DFT results

MgPd2Ga (Fm-3m) by r2SCAN meta-GGA → theoretical bandgap energy 0.00 eV
Na3Pu2SbTe6 (C2/m) by r2SCAN+rVV10 → theoretical bandgap energy 0.77 eV
Li3Pm2DyS6 (C2/m) by HSE06 hybrid DFT (remark: 4f levels left out) → theoretical bandgap energy 2.72 eV
C4H6CuO6 (P21/c) by r2SCAN+rVV10 → theoretical bandgap energy 1.88 eV
Rb3Ho2ErO6 (C2/m) by r2SCAN meta-GGA (remark: 4f levels left out) → theoretical bandgap energy 4.12 eV
Hf2CuAs4 (P-4m2) by r2SCAN meta-GGA → theoretical bandgap energy 0.00 eV
Y3C5 (P4/mmm) by r2SCAN meta-GGA → theoretical bandgap energy 0.00 eV
K5PdAuO2 (P4/mmm) by r2SCAN+rVV10 → theoretical bandgap energy 0.19 eV
RbBeScTe3 (Cmcm) by r2SCAN+rVV10 → theoretical bandgap energy 1.15 eV
NaGaPH (P3m1) by HSE06 hybrid DFT → theoretical bandgap energy 2.63 eV
CsCdAuS2 (Cmme) by HSE06 hybrid DFT → theoretical bandgap energy 3.08 eV; vs experimental value: CsCdAuS2 (orthorhombic): band gap 3.06 eV
KAu(N3)4 (C2/c) by HSE06 hybrid DFT → theoretical bandgap energy 2.63 eV